Simulation summary

Crystal	System	Method	Remark	P_ion (formal charges) [μC cm⁻²]
anatase TiO2 supercell of 8 formula units with 1 Ti replaced by La and 1 H added interstitially	stress-free P1 structure, lowest-energy arrangement identified, parent anatase axes, a ≤ b	r2SCAN+rVV10	not checked against measurements; the cell is polar, so this may be a frozen ferroelectric's response; includes local shifts around the defects	6.8
In/Sb co-substituted rutile TiO2 (2 In and 2 Sb per 8 f.u., each replacing one Ti)	lowest arrangement found, stress-free, space group Cmmm, the ideal rutile cell's axes a ≤ b	DFT (LDA)	not checked against measurements; functionals disagree on whether it's polar; undoped rutile TiO2 comes out much too soft; includes local shifts around the defects	0.0
perovskite SrTiO3 with 3 Hf for Ti in 8 formula units	one quasi-random cell, stress-free, space group P1, pseudocubic axes a ≤ b ≤ c	DFT-PBEsol	not checked against measurements; the cell is polar, so this may be a frozen ferroelectric's response; omits the quantum motion that keeps real SrTiO3 non-polar; includes local shifts around the defects	13.8
SrTiO3 perovskite with 1 Ca on Ti sites and 1 oxygen vacancy per 8 f.u.	most stable configuration found, fully relaxed, P1 symmetry, pseudocubic a ≤ b ≤ c	DFT-PBEsol	not checked against measurements; the cell is polar, so this may be a frozen ferroelectric's response; omits the quantum motion that keeps real SrTiO3 non-polar; includes local shifts around the defects	13.7